Simulation summary

| compound | case | functional | remark | result |
|---|---|---|---|---|
| W (110), bare | reaction HfCp(OMe)3 → Hf(C5H5)(OMe)2* + OMe* (HfCp(OMe)3 = (cyclopentadienyl)trimethoxohafnium) at a full inhibitor layer of butanethiol (bound by BuSH → C4H9S* + ½ H2; 6.1 per nm²), 1.48 nm² supercell, gas pressure 10 Pa | transition-state theory on rev-vdW-DF2//r2SCAN+rVV10 | not checked against measurements; from a constrained structure, not a true saddle; the final products' energy is unknown; the inhibitors move aside, over an unknown barrier; with estimated vibrations | log10 of the net rate per site in s⁻¹, ignoring competing reactions (150 °C) -98.1; log10 of the net rate per site in s⁻¹, ignoring competing reactions (250 °C) -80.6; log10 of the net rate per site in s⁻¹, ignoring competing reactions (350 °C) -68.6 |
| hydroxylated m-HfO2(-111) (2.3 terminal OH/nm², 2.3 bridging OH/nm²) | reaction O-H* + MoCl5 → O-MoCl4* + HCl (with that O pulled off the surface), 1.31 nm² supercell, gas pressure 10 Pa | transition-state theory on optB88-vdW//r2SCAN+rVV10 | r2SCAN+rVV10 missed its lab check on sticking probabilities; a lower path may exist; includes a rearrangement of the surface; other bonds change too; with estimated vibrations | log10 of the net rate per site in s⁻¹, ignoring competing reactions (150 °C) -2.6; log10 of the net rate per site in s⁻¹, ignoring competing reactions (250 °C) 0.4; log10 of the net rate per site in s⁻¹, ignoring competing reactions (350 °C) 2.4; log10 of the net rate per site in s⁻¹, ignoring competing reactions (450 °C) 3.7 |
| TiN(111), with a full layer of O in the places of the next N, and H on one O in three, carrying the product of O-H* + Ru(dmbd)(CO)3 → O-Ru(CO)3(dmbd·H)* | reaction Ru(CO)3(dmbd·H)* + H2 → RuH(CO)3(dmbd·H)* + H* (with that H on an atom that held the fragment), 0.93 nm² supercell, gas pressure 10 Pa | transition-state theory on r2SCAN+rVV10 | not checked against measurements; includes a rearrangement of the surface; the product can fall back, so it assumes a further step that takes 1 s; with estimated vibrations | log10 of the net rate per site in s⁻¹, ignoring competing reactions (150 °C) -6.2; log10 of the net rate per site in s⁻¹, ignoring competing reactions (250 °C) -7.0; log10 of the net rate per site in s⁻¹, ignoring competing reactions (350 °C) -7.6; log10 of the net rate per site in s⁻¹, ignoring competing reactions (450 °C) -8.0 |
| Cu (111), bare | reaction Ru(acac)2(CO)2 → Ru(acac)(CO)2* + acac* (Ru(acac)2(CO)2 = bis(acetylacetonato)dicarbonylruthenium) at a full inhibitor layer of aniline (bound by aniline → C6H6N* + ½ H2; 5.4 per nm²), less one molecule per cell,, 1.48 nm² supercell, gas pressure 10 Pa | transition-state theory on rev-vdW-DF2//r2SCAN+rVV10 | not checked against measurements; a higher saddle may lie on the way; a product has no bond to the surface, and might desorb; a surface atom is drawn up, over an unknown barrier; an unconfirmed saddle; the inhibitors move aside, over an unknown barrier; the product can fall back, so it assumes a further step that takes 1 s; with estimated vibrations | log10 of the net rate per site in s⁻¹, ignoring competing reactions (150 °C) -31.7; log10 of the net rate per site in s⁻¹, ignoring competing reactions (250 °C) -28.3; log10 of the net rate per site in s⁻¹, ignoring competing reactions (350 °C) -26.0 |
| methylated amorphous SiO2 (a model of SiOCH), with 2.8 Si-CH3 and 1.4 OH per nm², carrying the product of O-H* + Ru(dmpd)2 → O-Ru(dmpd)* + Hdmpd | reaction Ru(dmpd)* + H2 → RuH* + Hdmpd, 1.45 nm² supercell, gas pressure 10 Pa | transition-state theory on r2SCAN+rVV10 | not checked against measurements; a spin crossing wasn't calculated; one patch of a glass that a learned potential made; the precursor's own reaction is doubtful; the product can fall back, so it assumes a further step that takes 1 s; the slab may have a lower form | log10 of the net rate per site in s⁻¹, ignoring competing reactions (150 °C) -7.1; log10 of the net rate per site in s⁻¹, ignoring competing reactions (250 °C) -7.8; log10 of the net rate per site in s⁻¹, ignoring competing reactions (350 °C) -8.4; log10 of the net rate per site in s⁻¹, ignoring competing reactions (450 °C) -8.8 |
| native oxide of Co metal (wurtzite CoO(0001) model, 5.7 bridging OH groups per nm²) | reaction C4H9S* → C4H8 + SH* at a full inhibitor layer of butanethiol (bound by BuSH + OH* → C4H9S* + H2O; 5.7 per nm²), supercell area of 1.40 nm² | transition-state theory on optB88-vdW//r2SCAN+rVV10 | r2SCAN+rVV10 missed its lab check on layers' densities and losses; a lower path may exist; a structure isn't fully relaxed; this method nearly closes the oxide's gap | log10 of the net rate per site in s⁻¹, ignoring competing reactions (150 °C) -7.5; log10 of the net rate per site in s⁻¹, ignoring competing reactions (250 °C) -3.5; log10 of the net rate per site in s⁻¹, ignoring competing reactions (350 °C) -0.7; log10 of the net rate per site in s⁻¹, ignoring competing reactions (450 °C) 1.3 |
| Ru (0001), bare | reaction Hf(MeCp)2Me2 → C14H19Hf* + H* (by C-H scission; Hf(MeCp)2Me2 = dimethylbis(methylcyclopentadienyl)hafnium) at a full inhibitor layer of aniline (bound by aniline → C6H6N* + ½ H2; 1.9 per nm²), 1.57 nm² supercell, gas pressure 10 Pa | transition-state theory on optB88-vdW//r2SCAN+rVV10 | not checked against measurements; assumes that the H is carried off; with estimated vibrations | log10 of the net rate per site in s⁻¹, ignoring competing reactions (150 °C) 4.1; log10 of the net rate per site in s⁻¹, ignoring competing reactions (250 °C) 3.8; log10 of the net rate per site in s⁻¹, ignoring competing reactions (350 °C) 2.9 |
| 2×1 reconstruction of Si(100) with one OH and one H coadsorbed on each dimer and OH at the same end of every dimer in a row | reaction O-[C3H9Si]* + HfCl4 → O-HfCl3* + [C3H9Si]Cl at a full inhibitor layer of (dimethylamino)trimethylsilane (bound by SiMe3(NMe2) + H* → SiC3H9* + C2H7N; 3.4 per nm²), less one molecule per cell,, 1.18 nm² supercell, gas pressure 10 Pa | transition-state theory on r2SCAN+rVV10 | not checked against measurements; with estimated vibrations | log10 of the net rate per site in s⁻¹, ignoring competing reactions (150 °C) -15.3; log10 of the net rate per site in s⁻¹, ignoring competing reactions (250 °C) -12.6; log10 of the net rate per site in s⁻¹, ignoring competing reactions (350 °C) -10.7 |
| amorphous Al2O3 with 7.2 OH per nm² | reaction Mo(CO)6 → Mo(CO)5* + CO at a full inhibitor layer of octylphosphonic acid (bound by OctPO3H2 → OctPO3H2*; 4.5 per nm²), 1.11 nm² cell, gas at 10 Pa | transition-state theory on optB88-vdW//r2SCAN+rVV10 | not checked against measurements; a structure isn't fully relaxed; from a constrained structure, not a true saddle; one patch of a glass that a learned potential made; the final products' energy is unknown; the reference layer relaxed to a lower form; the slab has a lower form; with estimated vibrations | log10 of the net rate per site in s⁻¹, ignoring competing reactions (150 °C) -76.1; log10 of the net rate per site in s⁻¹, ignoring competing reactions (250 °C) -61.6; log10 of the net rate per site in s⁻¹, ignoring competing reactions (350 °C) -51.8 |